formula  space group  functional  remark  median energy of the optical transitions [eV]
monoclinic CaH<sub>4</sub>SeO<sub>6</sub>  C2/c  DFT (r2SCAN)  -  11.21
monoclinic PdGeSe<sub>3</sub>  C2/m  r2SCANh  -  4.330
monoclinic Li<sub>5</sub>CuO<sub>4</sub>  C2/m  DFT (PBEsol)  -  3.481
monoclinic Lu<sub>4</sub>Te<sub>3</sub>O<sub>4</sub>  C2/m  hybrid DFT (HSE06)  doubtful: the k-mesh, or the interpolation on it, may be too coarse  2.183
monoclinic Cu<sub>2</sub>HfSe<sub>2</sub>S  P2<sub>1</sub>/m  B1WC  -  4.659
tetragonal BeHg<sub>2</sub>PbS<sub>4</sub>  P-42m  rMGGAC  -  5.276
tetragonal ordered Cs<sub>0.5</sub>Rb<sub>0.5</sub>CaAs  P4mm  DD-RSH-CAM  -  4.734
BaAlGaB2O7  R3  hybrid DFT (HSE06)  -  13.41